Calculations on the aqueous conversion of [Mn(C6H4O2)(H2O)4] (octahedral, sextet, ligand bound by 2 phenolic O) to [Mn(C6H5O2)(OH)(H2O)2] (trigonal bipyramidal, sextet, ligand bound by 1 phenolic O and 1 phenolic OH, protonated at coordinated phenolic O) (balanced by liquid water; ligand, in any protonation state: catecholate) with ωB97M-V/SMD//B3LYP-D4 with no outer waters (remark: not checked against measurements) yield a standard Gibbs energy change at 25 °C of 18.9 kJ/mol.
Calculations on the EI fragmentation V(SH)2 + e⁻ → [SH]⁺ + V(SH) + 2e⁻ (gas phase) with CCSD(T)//ωB97X-D3(BJ) (remark: not checked against measurements) yield a thermochemical threshold energy at 0 K of 13.91 eV.
With a collision-limit estimate on ωB97M(2)//PBE0-D3(BJ), we obtain for the gas-phase reaction GaMe2(OEt) → GaMe(OEt) + Me (remark: not checked against measurements) a log10 of an upper bound on the high-pressure rate constant in s⁻¹ (200 °C) of -16.5, a log10 of an upper bound on the high-pressure rate constant in s⁻¹ (300 °C) of -10.4 and a log10 of an upper bound on the high-pressure rate constant in s⁻¹ (400 °C) of -6.1.
Calculations on C on Al's site next to interstitial O in α-Al2O3 (R-3c) (charge -3, C1 symmetry, local vibrational mode: the highest of 3, shared by the defect's O and C) with r2SCAN meta-GGA (remark: its lab check passed, but had no case like this) yield an isotope shift of the harmonic wavenumber (¹³C in place of ¹²C at the defect's C) of -39.1 cm-1 and an isotope shift of the harmonic wavenumber (¹⁸O in place of ¹⁶O at the defect's O) of -31.4 cm-1.
With DFT (PBEsol), we obtain for Ruddlesden-Popper Sr3Ti2O7 with 2 Sn for Ti in 2 formula units (lowest arrangement found, stress-free, space group P21/m, the ideal Ruddlesden-Popper cell's axes a ≤ b, single domain at 0 K and fixed strain) (remark: the same calculation in r2SCAN+rVV10 missed its lab check) a lowest principal static permittivity of 18.7, a middle principal static permittivity of 24.5 and a highest principal static permittivity of 39.9.
With DFT-LDA, we obtain for wurtzite GaN with Sc on 50% of the cation sites (stress-free, one quasi-random Ga24Sc24N48 cell) (remark: not checked against measurements) an electromechanical coupling kt² of 31.8 %.
With r²SCAN+rVV10, we obtain for the reaction Si-O + HBr → Si-Br + H-O of one molecule with one Si-O bond in a-SiO2 (attack at the Si of one SiO4 unit, 1.62 Å bond taken as typical, leaving O shared by 2 Si with a bridging angle of 128°) (remark: this method missed its lab check on reaction energies; a learned potential made the glass) a free energy of reaction (each gas at 1 bar, 25 °C) of 1.78 eV, a free energy of reaction (each gas at 1 bar, 400 °C) of 2.36 eV and a free energy of reaction (each gas at 1 bar, 900 °C) of 3.10 eV.
Calculations on an In atom (bonded to 5 O at 2.06 to 2.22 Å) in amorphous In-Ga mixed oxide with a molar In-to-Ga ratio of 3:1 (quenched structure 3, no defects) with r2SCAN meta-GGA (remark: such values missed their lab check, which had only other elements; a learned potential made the glass) yield a quadrupole coupling C_Q of ¹¹⁵In of 185 MHz and a field-gradient asymmetry η of 0.71.
Calculations on the reaction MoCl* → Mo* + Cl* on Mo(110) precovered with 23.2 B per nm² (1.12 nm² cell) with rev-vdW-DF2 (remark: this method puts whole depositions too far uphill) yield a reaction energy (each species adsorbed separately) of 1.39 eV.
With HSE06 on r²SCAN geometries, we obtain for Sn on Si's site at the Si core of the basal 30° Shockley partial in SiC (P63mc) (4H polytype, Burgers vector 1/3⟨1-100⟩, line along ⟨11-20⟩, glide plane (0001), core structure: glide set, with its core atoms paired along the line, one defect per 12.3 Å of line) (remark: the same calculation in r2SCAN missed its lab check in Si) a binding energy to the dislocation (positive if they attract, Fermi level 0.72 eV above the valence band) of 0.60 eV and a binding energy to the dislocation (positive if they attract, Fermi level 2.96 eV above the valence band) of 0.60 eV.
Calculations on an O atom (neighbours Ga at 1.85 Å (which has 4 O), Ga at 1.86 Å (3 O), In at 2.13 Å (6 O); 2.84 Å from the defect) at an O vacancy (charge +1; the missing O was bonded to 1 Ga and 3 Zn; nearest metals Ga at 1.6 Å, Zn at 2.0 Å, Zn at 2.1 Å, Zn at 2.3 Å and Zn at 3.3 Å) in amorphous oxide with a metal composition of In:Ga:Zn = 1:1:2 with r2SCAN meta-GGA (remark: not checked against measurements; a learned potential made the glass; this form is never the stable one in HSE06) yield an isotropic ¹⁷O hyperfine coupling of -35.2 MHz, a principal ¹⁷O hyperfine value (smallest in size) of -25.3 MHz, a principal ¹⁷O hyperfine value (middle in size) of -25.5 MHz and a principal ¹⁷O hyperfine value (largest in size) of -54.6 MHz.
With PBE0-D3(BJ), we obtain for the gas-phase reaction VMe4 + NH3 → VMe3(NH2) + CH4 a magnitude of the transition state's imaginary frequency of 1342 cm-1, a N-H distance in the transition state (breaking bond) of 1.302 Å, a V-C distance in the transition state (breaking bond) of 2.282 Å, a C-H distance in the transition state (forming bond) of 1.396 Å and a V-N distance in the transition state (forming bond) of 2.025 Å.